Calculated properties

| compound | space group | theory | lattice vibrational free energy at 50 K [meV atom⁻¹] | lattice vibrational free energy at 100 K [meV atom⁻¹] | lattice vibrational free energy at 200 K [meV atom⁻¹] | lattice vibrational free energy at 298 K [meV atom⁻¹] | lattice vibrational free energy at 600 K [meV atom⁻¹] | lattice vibrational free energy at 1000 K [meV atom⁻¹] |
|---|---|---|---|---|---|---|---|---|
| Cu3PO4F3 | R3 | r2SCAN | 69 | 66 | 54 | 33 | -64 | -246 |
| tetragonal cupric chromite | I41/amd | r2SCAN+U | 72 | 71 | 64 | 50 | -26 | -183 |
| BiBa3O | Pm-3m | r2SCAN+rVV10 | 18 | 9 | -22 | -65 | -241 | -535 |
| sodium bromate (NaBrO3) | P213 | r2SCAN | 60 | 57 | 43 | 21 | -84 | -279 |
| Sn2FeF6 | P-1 | r2SCAN+U+rVV10 | 37 | 33 | 16 | -12 | -139 | -365 |
| Hf3Sc2N4 | P-3m1 | r2SCAN | 61 | 59 | 50 | 33 | -57 | -232 |
| ScSe3 | Cmcm | r2SCAN+rVV10 | 27 | 23 | 2 | -30 | -171 | -419 |
| RbZn2BO3Br2 | R32 | r2SCAN | 62 | 56 | 37 | 9 | -114 | -331 |
| Ba5SeS4 | Immm | r2SCAN+rVV10 | 22 | 17 | -8 | -45 | -200 | -467 |
| demicheleite-(I) (bismuth thioiodide) | Pnma | r2SCAN+rVV10 | 22 | 14 | -16 | -56 | -224 | -507 |
| ZnMgS2 | Cm | r2SCAN | 43 | 40 | 26 | 2 | -112 | -322 |
| potassium hexacyanoplatinate (K2Pt(CN)6) | P-31m | r2SCAN | 97 | 93 | 78 | 56 | -47 | -234 |
| In2BaTe4 | Cccm | r2SCAN+rVV10 | 16 | 7 | -25 | -69 | -248 | -547 |
| LiSiON | Pca21 | r2SCAN | 99 | 98 | 95 | 86 | 29 | -98 |
| 24R-carborundum | - | r2SCAN | 112 | 112 | 110 | 104 | 58 | -51 |
| SnCl2·2H2O | P21/c | r2SCAN+rVV10 | 162 | 160 | 147 | 129 | 43 | -115 |